Within r2SCAN, Ti_Zn in cubic zinc monoselenide (total spin moment of 0 μB in the +2 charge state and 1 μB in the +1 charge state) (remark: such values missed their lab check) is found to have a ΔE_rel at q = +2, initial geometry q = +1 of 0.31 eV, a Huang–Rhys factor in charge state +2, starting from the geometry of charge state +1 of 13, a ħω_eff, charge state q = +2, along the +2/+1 configuration coordinate of 21 meV, a ΔE_rel at q = +1, initial geometry q = +2 of 0.33 eV, a Huang–Rhys factor in charge state +1, starting from the geometry of charge state +2 of 14 and a ħω_eff, charge state q = +1, along the +2/+1 configuration coordinate of 22 meV.
Within PBEsol at r2SCAN's lattice, N on C's site next to N on C's site in C [Fd-3m] (charge +1, D3d symmetry) is found to have an average distance between the other nitrogen atom of the defect pair and 3 neighboring carbon atoms of 1.476 Å and an interatomic distance d_N–C averaged over 3 C atoms adjacent to one member of the defect's N pair of 1.476 Å.